Calculated properties

Task: estimate the DFT-LDA result for a sheet of ScInSe$_{3}$ (P3m1, No. 156) (number of layers: 1) (remark: doubtful).
Answer: E$_{vac}$ − E$_{VBM}$ 4.93 eV

Q: What does GGA-PBE give for ScInN$_{2}$ (P3m1, No. 156)?
A: The lowest optical-branch frequency at the BZ center (negative for an imaginary mode) is 120.1 cm^-1.

Task: estimate the GGA-PBEsol result for a neutral titanium vacancy in zirconium titanate (Pmc2$_{1}$, No. 26) (24 atoms per supercell) (remark: doubtful).
Answer: largest atomic spin magnetic moment 0.602 μ_B

Task: estimate the GGA-PBE result for the (110) surface of PdNiSi2 (P4mm) (9.1 Å film).
Answer: average DOS within approximately ±0.2 eV of the Fermi level 0.261 states/eV per atom

Task: estimate the GGA-PBEsol result for the (11-20) surface of TiW2CN2 (P-6m2) (7.2 Å film).
Answer: average nearest-neighbour interatomic distance 2.071 Å, film thickness (nucleus to nucleus) 5.558 Å and minimum interatomic distance 1.960 Å

Q: What does r²SCAN give for BaNiS2 (P4/nmm)?
A: The average DOS within approximately ±0.4 eV of the Fermi level is 0.500 states/eV per atom.

Q: What does r²SCAN give for the (010) surface of alpha-PbF2 (Pnma) (5.8 Å film) (remark: doubtful: it includes the strain energy of another functional's geometry)?
A: The E$_{surf}$ is 0.42 J/m2.

Q: What does GGA-PBEsol give for a sheet of FeNi$_{2}$Br$_{6}$ (C2/m, No. 12) (number of layers: 2)?
A: The magnetization M is 0.89 μB/atom.